Computed values

## Sc4As3Te (#65), Mo(Sc) (next to 5 As and 1 Te), 1/16 substitution
r2SCAN+SOC results
DOS near E_F (about ±0.4 eV): 0.324 states/eV per atom

## SrAg2Al3 (P6/mmm)
HSEsol results
DOS near E_F (about ±0.4 eV): 0.230 states/eV per atom

## alpha-EuB3O6, V(B)^× (4-fold site), periodic cell with 40 atoms
DFT-HSE06 results
DOS near E_F (about ±0.4 eV): 0.064 states/eV per atom
degree of spin polarisation around E_F: 95.28 %
total spin moment m_s of the cell: 21 μ_B
largest atomic spin magnetic moment: 5.989 μ_B

## CoPd3Ni4 (#12), Zn(Co), 1/4 substitution
DFT-HSE06 results
remark: doubtful: the cells may be in different spin or electronic states, so their differences needn't come from the stated change
DOS near E_F (about ±0.4 eV): 0.294 states/eV per atom
degree of spin polarisation around E_F: -25.91 %
total spin moment m_s of the cell: 23.85 μ_B